{"compound": "freestanding Hf0.5Zr0.5O2 membrane with (201) faces and 5 cation layers, derived from the antipolar orthorhombic Pbca polymorph", "system": "pristine surface, alternating planes of hafnium and zirconium, indexed using lattice parameters 10.0, 5.2 and 5.1 Å", "method": "r²SCAN+rVV10", "remark": "not checked against measurements; it may have no barrier to the lower form; only metastable", "interlayer separation Δz between cation planes 1 and 2 (plane 1 on the higher-vacuum-level side) [Å]": 1.375, "interlayer separation Δz between cation planes 2 and 3 (plane 1 on the higher-vacuum-level side) [Å]": 2.018, "interlayer separation Δz between cation planes 3 and 4 (plane 1 on the higher-vacuum-level side) [Å]": 1.741, "interlayer separation Δz between cation planes 4 and 5 (plane 1 on the higher-vacuum-level side) [Å]": 1.681}
{"compound": "a free-standing (111) film of 5 cation layers cut from monoclinic (P21/c) HfO2", "system": "with 4 × (O replaced by 2 F) on each face per 49 Å² cell", "method": "r²SCAN+rVV10", "remark": "not checked against measurements", "separation of cation layers 1 and 2 (layer 1 outermost, mean of the two faces) [Å]": 2.891, "separation of cation layers 2 and 3 (layer 1 outermost, mean of the two faces) [Å]": 2.812}
{"compound": "free-standing α-Al2O3 in the corundum structure (R-3c, (11-20) slab, thickness = 6 cation layers)", "system": "indexed with a = 4.8 Å, b = 4.8 Å, c = 13.0 Å, coverage of 2 NH3 per 36 Å² on each surface", "method": "r²SCAN+rVV10", "remark": "not checked against measurements", "separation of cation layers 1 and 2 (layer 1 outermost, mean of the two faces) [Å]": 2.377, "separation of cation layers 2 and 3 (layer 1 outermost, mean of the two faces) [Å]": 2.380, "separation of cation layers 3 and 4 (layer 1 outermost, mean of the two faces) [Å]": 2.373}
{"compound": "slab model of the tetragonal ZrO2 (110) surface (P42/nmc, free-standing, 3 cation layers)", "system": "Miller indices referred to a 3.6 × 3.6 × 5.2 Å cell, clean surface", "method": "r²SCAN+rVV10", "remark": "not checked against measurements; the film left that phase as it relaxed, and what it became depends on the search", "separation of cation layers 1 and 2 (layer 1 outermost, mean of the two faces) [Å]": 2.712}
{"compound": "free-standing wurtzite (P6_3mc) GaN(10-10) slab with 4 cation layers", "system": "clean surface", "method": "r²SCAN+rVV10", "remark": "not checked against measurements", "separation of cation layers 1 and 2 (layer 1 outermost, mean of the two faces) [Å]": 2.681, "separation of cation layers 2 and 3 (layer 1 outermost, mean of the two faces) [Å]": 2.734}
{"compound": "(110) slab in vacuum with 9 cation layers cleaved from bulk rock-salt AlN (space group Fm-3m)", "system": "clean surface", "method": "r²SCAN+rVV10", "remark": "not checked against measurements", "separation of cation layers 1 and 2 (layer 1 outermost, mean of the two faces) [Å]": 1.203, "separation of cation layers 2 and 3 (layer 1 outermost, mean of the two faces) [Å]": 1.550, "separation of cation layers 3 and 4 (layer 1 outermost, mean of the two faces) [Å]": 1.379, "separation of cation layers 4 and 5 (layer 1 outermost, mean of the two faces) [Å]": 1.438}
{"compound": "unsupported 4-cation-layer slab model of the rutile (P42/mnm) GeO2 (110) surface", "system": "bare slab, in-plane cell relaxed, areas from the unrelaxed cell", "method": "r²SCAN+rVV10", "remark": "not checked against measurements", "separation of cation layers 1 and 2 (layer 1 outermost, mean of the two faces) [Å]": 3.146, "separation of cation layers 2 and 3 (layer 1 outermost, mean of the two faces) [Å]": 3.162}
{"compound": "a free-standing (110) film of 4 cation layers cut from rutile (P42/mnm) SnO2", "system": "at -2% biaxial strain, bare", "method": "r²SCAN+rVV10", "remark": "not checked against measurements", "separation of cation layers 1 and 2 (layer 1 outermost, mean of the two faces) [Å]": 3.413, "separation of cation layers 2 and 3 (layer 1 outermost, mean of the two faces) [Å]": 3.389}
{"compound": "anatase TiO2 (001) (bulk I41/amd, free-standing slab, 3 cation layers)", "system": "clean surface", "method": "r²SCAN+rVV10", "remark": "not checked against measurements", "separation of cation layers 1 and 2 (layer 1 outermost, mean of the two faces) [Å]": 2.330}
{"compound": "free-standing wurtzite (P6_3mc) ZnO(11-20) slab with 10 cation layers", "system": "+2% equibiaxial strain, adsorbate-free", "method": "r²SCAN+rVV10", "remark": "not checked against measurements", "separation of cation layers 1 and 2 (layer 1 outermost, mean of the two faces) [Å]": 1.274, "separation of cation layers 2 and 3 (layer 1 outermost, mean of the two faces) [Å]": 1.663, "separation of cation layers 3 and 4 (layer 1 outermost, mean of the two faces) [Å]": 1.543, "separation of cation layers 4 and 5 (layer 1 outermost, mean of the two faces) [Å]": 1.598, "separation of cation layers 5 and 6 (layer 1 outermost, mean of the two faces) [Å]": 1.566}